{"formula": "alpha-Al2O3", "case": "Ge_{Al}–Mg_{Al}, charge +1, spin 1/2, about C1 symmetry, nucleus: O with 4 Al at 1.84 to 2.06 Å, 2.73 Å from the atom with the most spin", "xc": "HSE06", "remark": "HSE06, which gave the structure, may spread the hole too far", "isotropic part of the ¹⁷O hyperfine tensor [MHz]": -2.65, "axial component of the ¹⁷O hyperfine tensor, (A∥ − A_iso)/2 [MHz]": -7.94, "quadrupolar coupling constant χ of oxygen-17 [MHz]": 2.27, "electric field gradient asymmetry parameter": 0.70, "Voronoi spin population of the atom [electrons]": 0.043, "s contribution to the site's PAW-sphere spin magnetisation [electrons]": 0.001}
{"formula": "a-GaZnO (Ga:Zn = 1:2)", "case": "Zn atom (bonded to 4 O at 1.88 to 2.04 Å), non-defective cell, melt-quench realization 5", "xc": "LAK on r2SCAN geometries", "remark": "such values missed their lab check; a learned potential made the glass", "⁶⁷Zn quadrupole coupling C_Q (eQV_zz/h) [MHz]": -22.2}
{"formula": "SiF4 adsorption on clean Ia-3 In2O3(111)", "case": "coverage 0.56 × 10¹⁴ cm⁻², molecular state", "xc": "r2SCAN+rVV10", "remark": "at best metastable, as a reacted form is lower in r2SCAN+rVV10", "Bader charge on the adsorbate (net, positive for electron loss) [e]": -0.05, "adsorption-induced vacuum level shift [eV]": 0.60}
{"formula": "a-InGaZnO4 obtained at a quenching rate of 3 K ps⁻¹", "case": "hydroxyl's H at interstitial H (charge +1)", "xc": "LAK on r2SCAN geometries", "remark": "such values missed their lab check, which had only other elements; a learned potential made the glass; some sites include a lasting rearrangement of the glass", "mean magnitude of the ²H quadrupolar coupling constant C_Q over the 4 sites whose O is bonded to 1 In and 1 Ga [MHz]": 0.217}
{"formula": "Ga vacancy with added 2 H near the interface of SiO2 on the polar faces of GaN", "case": "d = 3.3 Å into GaN, interface 1: Ga-polar GaN(0001)/SiO2", "xc": "HISS", "remark": "one site in one model; shallow levels aren't counted; a broken-symmetry spin state", "charge state with minimum formation energy at the GaN VBM [e]": 1, "equilibrium charge state with EF at the conduction band edge of GaN [e]": -1}
{"formula": "reactant-complex minimum on the gas-phase potential energy surface for the oxidative addition CuCl + HBr → CuHBrCl", "case": "multiplicity = 1", "xc": "PBE0-D3(BJ)//ωB97X-D3(BJ)", "remark": "not checked against measurements", "H_rel (298 K, separated reactants as zero) [kJ/mol]": -87.0}
{"formula": "a-InGaO (In:Ga = 3:1)", "case": "O atom (neighbours Ga at 1.85 Å (which has 5 O), In at 2.11 Å (6 O), In at 2.21 Å (7 O), In at 2.26 Å (5 O)), non-defective cell, melt-quench realization 8", "xc": "LAK ΔSCF on r2SCAN geometries", "remark": "not checked against measurements; a learned potential made the glass", "O 1s BE shift vs. mean O BE of the defect-free film [eV]": 0.26}
{"formula": "hexagonal La2O3", "sg": "P-3m1, #164", "case": "Sr_{La}–Va_{O}, charge 0, spin 1/2, on the O site with 6 La at a mean 2.73 Å, about Cs symmetry, nucleus: La with 7 O at 2.35 to 2.73 Å, 5.52 Å from the atom with the most spin", "xc": "HSE06", "remark": "the isotropic part lacks core polarization", "¹³⁹La isotropic hyperfine coupling constant [MHz]": 9.92, "axial component T of the ¹³⁹La A-tensor (A∥ = a_iso + 2T) [MHz]": 0.16}
{"formula": "a single Ru adatom on Ru(0001) with a quarter monolayer of Cl", "xc": "PBEsol", "remark": "the same calculation in r2SCAN+rVV10 missed its lab check on metal adatoms; the adatom is metastable, as it's lower once it enters or rearranges the surface; the added element's arrangement is assumed", "adsorption energy relative to the free atom (negative = bound) [eV]": -6.283}
{"formula": "supported Bi_5 cluster on NH2- and NH-covered β-Si3N4(10-10) (4.5 and 4.5 per nm², respectively)", "case": "lowest-lying isomer found, unreacted with the support", "xc": "r2SCAN+rVV10", "remark": "this method missed its lab check", "−E_form per atom of the adsorbed cluster, relative to isolated adatoms (positive = stable) [eV]": 1.69, "energy to remove one atom from the cluster as an isolated adatom [eV]": 1.11, "cluster binding energy per atom with respect to atoms in vacuum (> 0 if bound) [eV]": 2.02, "E_frag (3 + 2 atoms, fragments adsorbed) [eV]": 1.53}
{"formula": "Ga2O3", "sg": "C2/m", "case": "cleavage through a sheet of interstitial H in the (100) plane, β-gallia-type structure, axes b < c < a, β = 104°, 5.64 H per nm² or 1 per primitive cell of the plane, neutral cell, cut between atomic planes 1.83 Å apart, with O outermost on both sides", "xc": "r²SCAN", "traction at a rigid opening displacement of 2.2 Å [GPa]": 1.64}
{"formula": "bare amorphous HfO2", "case": "recoil ejection of O from the surface, kick along the outward normal to the O atom, which has 4 O-Hf bonds to the surface and lies 2.20 Å below the highest atom, 1.19 nm² cell at 0 K, one trajectory after a recoil of 11.48 eV", "xc": "r2SCAN molecular dynamics", "remark": "a learned potential made the glass", "normal kinetic energy of the O atom at 4.64 fs [eV]": 10.67, "normal kinetic energy of the O atom at 9.56 fs [eV]": 8.85, "normal kinetic energy of the O atom at 14.14 fs [eV]": 6.77, "normal kinetic energy of the O atom at 20.7 fs [eV]": 4.26, "normal kinetic energy of the O atom at 28.84 fs [eV]": 3.00, "normal kinetic energy of the O atom at 36.77 fs [eV]": 2.20}